Simulation summary

DFT-HSE06 run on HfCo5 (F-43m), neutral Co-on-Hf antisite, 24-atom cell (remark: doubtful: the run may have ended in a false, metastable or unconverged electronic or spin state) finished: spin polarization near EF = -18.94 %, total spin magnetic moment of the cell = 38.08 μB, maximum atom-resolved spin moment = 2.263 μB
N12 run on calcium manganese nickel arsenide Ca2Mn3NiAs4 (#115) finished: spin polarization near EF = -39.93 %, maximum atom-resolved spin moment = 3.285 μB
DFT-PBEsol run on Mn-Cu-Ga compound MnCu2Ga (#225), (110) surface plane, 6.2 Å slab (remark: doubtful) finished: spin polarization near EF = -26.08 %
DFT-r2SCAN run on Co-Ni-Cu compound CoNi3Cu2 (#99), (110) surface plane, 7.0 Å slab (remark: doubtful) finished: spin polarization near EF = -70.60 %
DFT-r2SCAN run on FeCo2Ga4 (I4/mmm) (remark: doubtful) finished: spin polarization near EF = -40.02 %, maximum atom-resolved spin moment = 1.980 μB
DFT-PBEsol run on magnesium ruthenium oxide MgRuO4, film, in (001) orientation,, roughly 10 angstroms thick, using the ordered phase's crystallographic axes, outermost oxygen atoms replaced by sulfur finished: spin polarization near EF = 9.57 %, maximum atom-resolved spin moment = 1.057 μB
r2SCAN+rVV10 run on Ti-Mo-Co compound Ti6MoCo5 (#12), substitutional Al impurity at the Co site (site 2 of 3), on 1 of 15 sublattice sites finished: spin polarization near EF = 52.54 %, maximum atom-resolved spin moment = 1.405 μB
DFT-r2SCAN run on manganese gallium germanide Mn8Ga3Ge (#38) finished: spin polarization near EF = -40.47 %, maximum atom-resolved spin moment = 3.925 μB, E_mix (ref. Mn2Ge and Mn2Ga, both I4/mmm) = 6.695 meV atom⁻¹
HSE03 run on Ni-In compound Ni3In (#194) (remark: doubtful: the average over energy may be far from the value at the Fermi level itself, and can even change the other way) finished: spin polarization near EF = -36.73 %
DFT-PBEsol run on Hf2CrB6 (P6/mmm), (10-10) surface, 4.6 Å film finished: spin polarization near EF = -3.12 %
WC run on CoIn5 (I4/mcm), (100) surface, 3.5 Å film (remark: doubtful: the smearing may have much effect on the result) finished: spin polarization near EF = 0.80 %, maximum atom-resolved spin moment = 0.101 μB
DFT-PBEsol run on Zr-Fe-Pd compound Zr2FePd9 (#123), neutral C interstitial, calculated in a cell of 24 atoms finished: spin polarization near EF = -54.80 %, total spin magnetic moment of the cell = 7.065 μB
DFT-r2SCAN run on Pd-Ni compound PdNi7 (#225), substitutional Au impurity at the Pd site, on 1 of 4 sublattice sites (remark: doubtful: the average over energy may be far from the value at the Fermi level itself, and can even change the other way) finished: spin polarization near EF = -74.38 %
DFT-r2SCAN run on HfCoAl2 (P4/mmm), neutral B interstitial, 32-atom cell (remark: doubtful) finished: spin polarization near EF = -10.89 %, total spin magnetic moment of the cell = 5.815 μB
HISS run on Co4 P1 Si3 Y2 (#99) (remark: doubtful: the average over energy may be far from the value at the Fermi level itself, and can even change the other way) finished: spin polarization near EF = 3.11 %
TASK run on Au-Sn compound Au5Sn (#155), substitutional Mn impurity at the Au site (next to 9 Au and 3 Sn), on 1 of 20 sublattice sites finished: spin polarization near EF = -8.63 %, maximum atom-resolved spin moment = 4.437 μB